BiAgSr2 [Fm-3m] by DFT (r2SCAN) (remark: doubtful: the gap is so narrow that the bands may be crossed or inverted) => computed smallest direct gap 0.200 eV
As2Se3 [C2/m] by HSE06+D3 => computed smallest direct gap 1.139 eV [measured: As2Se3 (phase not stated): smallest direct gap = 2.0 eV (single crystal, 300 K, optical absorption)]
C18H10Cl2 [P-1] by HSE06+D3 => computed smallest direct gap 1.830 eV
Ta2NaKO6 [Amm2], at 7.5 gigapascals by optB88-vdW => computed smallest direct gap 2.397 eV
Tl2SCl4Br2 [I4/mmm], in the Cs2SCl4Br2 lattice by SCAN => computed smallest direct gap 2.451 eV
Ag2GeTe3 [Cmc21], -1.5% biaxial strain in the (100) plane by optB88-vdW (remark: doubtful: the gap is so narrow that the bands may be crossed or inverted) => computed smallest direct gap 0.097 eV
SnGeSi8 [Imm2] by MGGAC => computed smallest direct gap 0.865 eV
BeAs2 [C2/c], +0.8% biaxial strain in the (001) plane by DFT-PBEsol => computed smallest direct gap 0.247 eV
CaAs [P-62m], +1% [0001] uniaxial strain by HSE03 => computed smallest direct gap 1.321 eV
pseudobrookite TiGa2O5 by revTPSS => computed smallest direct gap 3.091 eV
low-temperature monoclinic BiBaO3 [P21/c] by hybrid DFT (HSE06) => computed smallest direct gap 1.749 eV
GeC [R3m] by DFT-PBEsol => computed smallest direct gap 3.161 eV